We ran r2SCAN+rVV10 on the reaction SiH3CH3(g) → SiH2CH3* + H* (dissociative adsorption) at the two atoms of one dimer (bare Ge and bare Ge) on clean Si0.75Ge0.25(001)-(2×1) surface, pseudomorphically strained to Si (−1.0% strain) (2.36 nm² simulation cell) (remark: one random arrangement of the alloy) and found that its Si-Ge distance at the transition state (a bond that the reaction forms) is 2.73 Å, its H-Ge distance at the transition state (a bond that the reaction forms) is 1.63 Å, its Si-H distance at the transition state (a bond that the reaction breaks) is 1.85 Å and its lower bound on the transition state's imaginary frequency is 281 cm-1.
We ran r2SCAN+rVV10 on the reaction SiH2Cl2 → SiH2Cl* + Cl* on adsorbate-free Si0.5Ge0.5(100) with p(2×2) dimer buckling (1.22 nm² periodic slab model) (remark: one random arrangement of the alloy) and found that its Si-Ge distance at the transition state (a bond that the reaction forms) is 2.97 Å, its Cl-Si distance at the transition state (a bond that the reaction forms) is 2.43 Å, its Si-Cl distance at the transition state (a bond that the reaction breaks) is 2.21 Å, its lower bound on the transition state's imaginary frequency is 96 cm-1 and its zero-point correction to the transition-state energy (relative to the separated reactants) is 0.01 eV.
When the reaction SiH2Cl2(g) → SiH2Cl* + Cl* (dissociative adsorption) at two bonded surface atoms (bare Ge and bare Ge) on hydrogen-passivated germanium (110) surface outside the reaction site (1.36 nm² simulation cell) is calculated with r2SCAN+rVV10, the Si-Ge distance at the transition state (a bond that the reaction forms) is 2.67 Å, the Cl-Ge distance at the transition state (a bond that the reaction forms) is 2.41 Å, the Si-Cl distance at the transition state (a bond that the reaction breaks) is 2.35 Å and the lower bound on the transition state's imaginary frequency is 129 cm-1.
We ran r2SCAN+rVV10 on the etch step (*Ge)2SiCl2 → the surface without it + SiCl2(g) (SiCl2 leaving; once the site has reacted with 1 Cl2; Ge in place of two of the site's Si neighbours) on silicon (100)-(2×1) with a single chlorine on each dimer atom (in-plane supercell area: 1.18 nm2) (remark: includes the strain of a crowded layer) and found that its Si-Ge distance at the transition state (a bond that the reaction breaks, shorter of two) is 3.29 Å, its Si-Ge distance at the transition state (a bond that the reaction breaks, longer of two) is 4.20 Å and its lower bound on the transition state's imaginary frequency is 37 cm-1.